TiO2 in the rutile structure with Ti partially replaced by Al and Sb (2 and 2, respectively, in 8 formula units) (lowest arrangement found, stress-free, space group Cmmm) was studied in r²SCAN+rVV10 (remark: not checked against measurements), where its CN_eff(Al) equals 6, its max. Al displacement from ideal site equals 0.00 Å, its average bond length at the Sb sites equals 1.979 Å, its minimum bond length around Sb equals 1.977 Å, its CN_eff(Sb) equals 6 and its max. Sb displacement from ideal site equals 0.00 Å.
Ga on Si's site in α-quartz SiO2 (P3221) (in its lowest form at each charge) was studied in HSEsol (remark: the supercell may bias an open shell's anisotropy; not checked against measurements), where its lowest principal elastic dipole moment at charge 0 (positive sign: defect expands the lattice) equals 0.0 eV, its P2 (q = 0), elastic dipole tensor eigenvalue with P1 ≤ P2 ≤ P3 (positive for expansion) equals 1.3 eV and its largest eigenvalue of the defect force-dipole tensor at charge 0 (positive when the defect expands the lattice) equals 3.7 eV.
Tetrakis(dimethylamido)hafnium adsorbed on non-crystalline TiO2 with 4.1 surface OH groups per square nanometer (lateral cell area: 1.46 nm²) was studied in r²SCAN+rVV10 (remark: one patch of a glass that a learned potential made), where its shortest adsorbate–surface Hf–O distance (Hf of the adsorbate, O of the surface) equals 2.23 Å, its shortest adsorbate–surface N–Ti distance (N of the adsorbate, Ti of the surface) equals 2.18 Å, its largest relative Hf–N bond length change (elongation) in the adsorbed molecule equals 9 % and its total Bader charge of the adsorbed molecule equals 0.35 e.
Within binary-encounter-Bethe (BEB) theory on Hartree-Fock orbitals with an ωB97M-V threshold, gaseous Pd(allyl)H (name: (allyl)hydridopalladium) (remark: not checked against measurements; Hartree-Fock's electronic state may differ from DFT's) is found to have a 70 eV total electron ionisation (EI) cross-section of 13.0 Å², a 100 eV total electron ionisation (EI) cross-section of 12.8 Å², a 200 eV total electron ionisation (EI) cross-section of 10.4 Å², a 500 eV total electron ionisation (EI) cross-section of 6.28 Å² and a 1000 eV total electron ionisation (EI) cross-section of 3.85 Å².
Within r²SCAN+rVV10, a surface O atom (bonded to Zr, and to Zr of the adsorbate; accepting an H bond from O; 0.4 Å above the adsorbate-free surface's top heavy atom) beside the adsorbed product of the step O-Zr(NMe2)3* + O3 → O-Zr(NMe2)2(NMeCH2-OOOH)* (earlier: Zr(NMe2)4 binds at O-H and loses NMe2 as HNMe2) on OH-terminated m-ZrO2(-111) (4.5 bridging OH nm⁻²) (coverage = 0.75/nm2) (remark: the product may have lower forms) is found to have an O-Zr bond distance of 2.09 Å, an O(surface)-Zr(adsorbate) bond distance of 1.91 Å and a H···A hydrogen-bond length (accepted from O) of 2.02 Å.
Within RPBE//rev-vdW-DF2, the reaction IrCp(CO)2(g) + 2 Al(CH3)3(g) → IrAl(s) + Al(CH3)2Cp(g) + C2H4(g) + 2 CO(g) + 2 CH4(g) (remark: this method missed its lab check, putting depositions too far uphill) is found to have a ΔEel for the reaction of -1.07 eV, a reaction Gibbs energy at 200 °C with all gaseous species at partial pressures of 1 bar of -2.66 eV, a reaction Gibbs energy at 300 °C with all gaseous species at partial pressures of 1 bar of -2.98 eV and a reaction Gibbs energy at 400 °C with all gaseous species at partial pressures of 1 bar of -3.28 eV.
Within HSE06, a Ga atom (bonded to 4 N at 1.88 to 2.29 Å; 2.0 Å from the defect's centre; 5.8 Å into the GaN from the interface at the N face (000-1) of GaN) at interstitial H (charge +1; 4.7 Å into the GaN from the interface at the Ga face (0001) of GaN) in a stack of SiO2/GaN (polar faces) (remark: one small model of the interface) is found to have a ground-state IAO charge of Ga of 0.88 e.
Within r²SCAN+rVV10 on rescaled r²SCAN geometries, N trapped at a vacancy in V (Im-3m) (vacancies in equilibrium, under 1 bar each of NH3 and H2, if no compound forms) (remark: not checked against measurements; run without spin, though r2SCAN would give the crystal moments; a site further from the vacancy may bind it more; beyond the dilute limit, so only a formal value) is found to have a log10 of the equilibrium concentration of dissolved N in atoms per host atom at 100 °C of 0.6, a log10 of the equilibrium concentration of dissolved N in atoms per host atom at 400 °C of 1.2 and a log10 of the equilibrium concentration of dissolved N in atoms per host atom at 800 °C of 1.7.
Within PBEsol ΔSCF on r²SCAN geometries, a W atom occupying an In lattice site in InGaZnO4 (P2/m) (Ga and Zn ordered in rows, charge +3, on the In site with 6 O at 2.15 to 2.21 Å, atom: W with 6 O at 1.87 to 2.04 Å, part of the defect) (remark: such values missed their lab check, which had only other elements; less sure, as charge may have moved towards the hole) is found to have a W 4f BE shift referenced to the tungsten-on-gallium defect with charge +3 of -0.39 eV.
P42/nmc tetragonal HfO2, Ba on 3.12% of cation sites, compensating O vacancies on 1.56% of O sites (lattice-matched to the polar phase's (111) plane under +2% biaxial strain, own minimum-energy orientation, cation disorder from a single Hf31BaO63 SQS) was studied in HSE06 on r²SCAN+rVV10 geometries (remark: not checked against measurements; the tetragonal cell is distorted, and is tetragonal only on average), where its calculated E_gap (counting any defect levels) equals 5.89 eV.
Within optB88-vdW//r²SCAN+rVV10, p-toluidine adsorbed on clean copper (111) surface (lateral cell area: 0.88 nm²) (remark: not checked against measurements) is found to have a molecular ΔE_ads (negative for binding) of -1.10 eV.
an atom of phosphorus replacing aluminum at the coincidence interface joining the (110) face of NiAl to the (0001) face of ruthenium (solute coverage 1 atom per 0.93 nm², 8:15 coincidence cell, 30° rotation, Ru strained -0.2% and -2.2%) was studied in PBEsol (remark: the same calculation in r2SCAN missed its lab check; an idealized interface, with no sites tried inside the Ru; the conductor would break within itself first), where its Rice-Wang ΔW_sep per solute, solute retained on the cleaved NiAl surface (< 0 embrittling) equals -0.36 eV.
Within transition-state theory on ωB97M-V//r²SCAN+rVV10, the reaction [C6H6N]* + Hf(MeCp)2Me2 → Me* + [C6H6N]Hf(MeCp)2Me (Hf(MeCp)2Me2 = dimethylbis(methylcyclopentadienyl)hafnium) at a full inhibitor layer of aniline (bound by aniline + OH* → C6H6N* + H2O; 4.2 per nm²), less one molecule per cell, on non-crystalline HfO2 with 6.7 surface OH groups per square nanometer (surface cell area 1.19 nm², p = 10 Pa) (remark: not checked against measurements; from a constrained structure, not a true saddle; one patch of a glass that a learned potential made; with estimated vibrations) is found to have an Arrhenius activation energy of the reaction from the adsorbed state at 250 °C of 1.63 eV, a log10(k/s⁻¹) from the adsorbed state at 250 °C of -4.4, a log10 of the back-reaction rate constant in s⁻¹ at 250 °C of -0.2 and a log10 of the reaction probability per surface collision at 250 °C of -14.4.
interstitial F in the Σ11 (113)[1-10] symmetric tilt GB of CaF2-structured CoSi2 (1 solute atom per 0.94 nm²) was studied in PBEsol (remark: not checked against measurements), where its E_seg,min (bulk interstitial reference in CoSi2, negative = bound) equals -2.86 eV.
Within detailed balance with unit sticking on rev-vdW-DF2, CH3Cl surface species on a NiSi2(111) slab with silicon termination (remark: this method missed its lab check on binding energies) is found to have a base-10 logarithm of the desorption rate constant in s⁻¹ at 200 °C of 12.0, a base-10 logarithm of the desorption rate constant in s⁻¹ at 300 °C of 12.3 and a base-10 logarithm of the desorption rate constant in s⁻¹ at 400 °C of 12.5.
the elementary step SiH2Br* + * → SiHBr* + H* on tetragonal MoSi2(112) with Si termination was studied in harmonic transition-state theory on rev-vdW-DF2 (remark: this method missed its lab check on barriers), where its log₁₀ of the forward rate constant kf (s⁻¹) at 200 °C equals 6.2, its log₁₀ of the forward rate constant kf (s⁻¹) at 300 °C equals 7.3, its log₁₀ of the forward rate constant kf (s⁻¹) at 400 °C equals 8.1 and its log10 of the backward rate constant in site⁻¹ s⁻¹ at 300 °C and unit coverages equals 4.6.